the reaction Ru(cyclo[C(CH2CH2)CHCHCHCH])(dmpd)* → Ru(dmpd)* + cyclo[C(CH2CH2)CHCHCHCH]* on Ru(10-11), dmpd: 2,4-dimethylpentadienyl by rev-vdW-DF2 → Ru-C distance in the transition state (breaking bond) 2.50 Å, magnitude of the transition state's imaginary frequency (rigid slab) 198 cm-1, net Bader charge on the adsorbate in the transition state -0.95 e, zero-point correction to the forward barrier -0.02 eV